Relaxed structures from a DFT study of the aqueous cleavage of the Si-N bond of SiF3-NHSiF3 (a cluster model of silicon nitride) by H3PO4; 3 further explicit waters

They can include metastable forms and fragments. Learned potentials proposed many of the starting structures.

The reactants' complex (6 F, 10 H, 1 N, 7 O, 1 P and 2 Si atoms, singlet), relaxed in B3LYP-D4 in a continuum of water:
27
pbc="F F F"
F 0.008 -2.077 3.784
Si -0.011 -1.156 2.48
F 0.692 -2.061 1.374
F 0.981 0.029 2.835
N -1.637 -0.775 2.242
Si -2.552 0.141 1.157
F -2.302 1.708 1.133
F -2.644 -0.371 -0.343
F -4.053 0.005 1.689
O -0.173 2.318 -1.299
P 0.641 1.663 -0.124
O -0.08 0.292 0.255
O 2.002 1.244 -0.783
O 0.721 2.573 1.033
O -0.52 0.739 -3.404
O -0.001 -1.354 -1.673
O 3.261 -0.772 0.247
H -2.231 -1.209 2.959
H -0.304 1.753 -2.119
H -0.034 -0.415 -0.508
H 2.505 0.477 -0.342
H -1.41 0.768 -3.794
H 0.089 0.907 -4.141
H 0.896 -1.696 -1.808
H -0.163 -0.735 -2.423
H 2.602 -1.443 0.494
H 3.715 -0.554 1.076

The products' complex (6 F, 10 H, 1 N, 7 O, 1 P and 2 Si atoms, singlet), relaxed in B3LYP-D4 in a continuum of water:
27
pbc="F F F"
F 3.597 0.786 2.474
Si 2.037 0.506 2.347
F 1.502 0.406 3.84
F 1.886 -0.943 1.72
N 1.373 1.707 1.362
Si -1.547 -1.033 0.999
F -0.77 -0.125 2.113
F -1.608 -2.315 2.078
F -3.169 -0.914 0.985
O -0.705 1.66 -2.144
P -1.68 0.689 -1.575
O -1.729 -0.69 -2.353
O -3.12 1.316 -1.755
O -1.42 0.365 -0.095
O 1.68 -1.322 -1.399
O -0.777 -1.962 -0.162
O 1.681 1.214 -1.326
H 0.352 1.755 1.328
H 0.755 1.46 -1.696
H -1.349 -1.426 -1.812
H -3.861 0.752 -1.469
H 1.756 2.647 1.49
H 1.615 -1.656 -2.308
H -0.697 -2.905 0.051
H 0.834 -1.575 -0.966
H 1.725 0.176 -1.388
H 1.641 1.425 -0.338

An intermediate (6 F, 10 H, 1 N, 7 O, 1 P and 2 Si atoms, singlet), relaxed in B3LYP-D4 in a continuum of water:
27
pbc="F F F"
F -0.824 1.908 -1.519
Si -1.212 2.011 0.006
F -1.772 3.489 0.176
F -2.41 1.075 0.417
N 0.156 1.852 1.08
Si 1.096 0.085 1.075
F 1.864 -1.38 1.014
F 2.187 0.763 2.137
F 0.065 -0.366 2.327
O -1.856 -1.173 -1.696
P -0.518 -1.61 -0.957
O 0.517 -2.12 -1.892
O -0.996 -2.711 0.034
O -0.092 -0.342 -0.154
O 2.26 -0.217 -2.569
O -2.192 -1.89 2.142
O 2.122 0.791 -0.279
H 0.852 2.584 0.88
H -1.727 -0.616 -2.484
H -0.137 2.034 2.051
H -1.537 -2.404 0.85
H 1.871 0.363 -3.243
H 2.167 0.387 -1.248
H -1.519 -1.22 2.378
H -3.003 -1.389 1.958
H 1.624 -0.975 -2.466
H 3.015 1.072 -0.019

The products' complex (6 F, 10 H, 1 N, 7 O, 1 P and 2 Si atoms, singlet), relaxed in B3LYP-D4 in a continuum of water:
27
pbc="F F F"
F 2.687 -1.084 1.148
Si 2.364 0.349 1.768
F 3.215 0.398 3.115
F 3.035 1.363 0.735
N 0.765 0.671 2.063
Si -0.855 -1.899 1.262
F 0.164 -2.368 2.371
F -1.853 -0.849 1.887
F -1.725 -3.174 0.899
O -0.902 -1.308 -2.424
P 0.336 -1.679 -1.544
O 0.749 -3.085 -1.685
O 1.492 -0.685 -1.813
O -0.15 -1.328 -0.051
O -0.944 1.973 0.043
O -2.654 0.315 -1.381
O 1.129 1.801 -1.656
H 0.16 1.147 1.383
H -1.346 2.842 0.19
H 1.91 2.177 -1.219
H 1.317 0.343 -1.747
H -1.633 1.43 -0.406
H -1.578 -0.657 -2.041
H -3.181 0.79 -2.045
H -3.299 -0.176 -0.846
H 0.376 1.946 -1.022
H 0.42 0.746 3.018

An intermediate (6 F, 10 H, 1 N, 7 O, 1 P and 2 Si atoms, singlet), relaxed in B3LYP-D4 in a continuum of water:
27
pbc="F F F"
F -0.408 2.691 -0.378
Si 0.012 2.228 1.094
F 1.526 1.744 0.968
F 0.105 3.596 1.914
N -1.048 1.212 1.896
Si -1.472 -0.406 1.456
F -2.457 -0.596 2.791
F -0.55 -1.682 1.881
F -2.682 -0.807 0.443
O 1.215 -0.131 -1.899
P -0.108 -0.752 -1.362
O -1.207 -0.475 -2.398
O 0.002 -2.294 -1.272
O -0.391 -0.129 0.005
O -2.507 1.668 -2.165
O 3.154 -0.543 -0.217
O 1.778 -2.906 0.443
H -1.457 1.572 2.76
H 2.024 -0.253 -1.296
H 0.721 -2.625 -0.596
H 3.118 0.163 0.45
H -1.758 0.408 -2.303
H -2.005 2.217 -1.538
H -3.368 1.519 -1.739
H 4.07 -0.555 -0.541
H 2.386 -2.14 0.328
H 1.307 -2.725 1.274

An intermediate (6 F, 10 H, 1 N, 7 O, 1 P and 2 Si atoms, singlet), relaxed in B3LYP-D4 in a continuum of water:
27
pbc="F F F"
F 2.555 1.772 1.469
Si 2.123 0.313 1.893
F 2.797 -0.691 0.883
F 2.697 0.025 3.335
N 0.396 0.162 1.913
Si -0.413 -1.587 1.312
F 0.602 -2.283 2.365
F -1.803 -0.973 1.856
F -1.103 -3.015 0.876
O -1.215 -1.482 -2.256
P 0.227 -1.705 -1.672
O 0.653 -3.11 -1.818
O 1.227 -0.723 -2.352
O 0.145 -1.174 -0.18
O -0.723 1.958 0.114
O -2.614 0.512 -1.251
O 1.242 1.75 -1.745
H -0.047 0.896 1.295
H -1.049 2.819 0.416
H 2.095 2.001 -1.356
H 1.211 0.275 -2.087
H -1.478 1.519 -0.347
H -1.735 -0.693 -1.908
H -3.108 1.017 -1.918
H -3.29 0.145 -0.657
H 0.566 1.916 -1.04
H 0.041 0.357 2.861

An intermediate (6 F, 10 H, 1 N, 7 O, 1 P and 2 Si atoms, singlet), relaxed in B3LYP-D4 in a continuum of water:
27
pbc="F F F"
F -0.559 2.787 -0.11
Si 0.283 2.192 1.113
F 1.754 2.012 0.499
F 0.449 3.429 2.118
N -0.365 0.894 1.909
Si -0.918 -0.648 1.204
F -1.467 -1.243 2.657
F -1.224 -2.162 0.451
F -2.442 -0.107 0.698
O 1.629 -0.219 -2.127
P 0.151 -0.503 -1.764
O -0.686 0.271 -2.796
O -0.096 -2.046 -1.898
O -0.163 -0.069 -0.344
O -2.942 0.844 -1.85
O 2.914 -0.611 0.102
O 0.816 -1.454 1.63
H -0.514 1.003 2.911
H 2.257 -0.405 -1.35
H -0.582 -2.405 -1.113
H 3.172 0.267 0.431
H -1.65 0.537 -2.456
H -3.092 1.803 -1.827
H -2.859 0.569 -0.91
H 3.716 -1.158 0.138
H 1.601 -1.152 1.096
H 0.817 -2.425 1.587
